{"compound": "β-Ga2O3", "space_group": "C2/m", "system": "Li on Ga's site next to Zr on Ga's site, charge -1, on the Ga site with 6 O at 1.94 to 2.07 Å", "method": "DFT-r2SCAN", "remark": "such values missed their lab check, which had only other elements", "Ga 2p binding energy shift relative to defect-free bulk in the initial-state approximation (single atom 2.8 Å from the defect centre) [eV]": -0.44, "Ga 2p binding energy shift relative to defect-free bulk in the initial-state approximation (single atom 4.0 Å from the defect centre) [eV]": -0.59, "Ga 2p binding energy shift relative to defect-free bulk in the initial-state approximation (single atom 4.1 Å from the defect centre) [eV]": -0.58, "Ga 2p binding energy shift relative to defect-free bulk in the initial-state approximation (single atom 4.4 Å from the defect centre) [eV]": -0.71}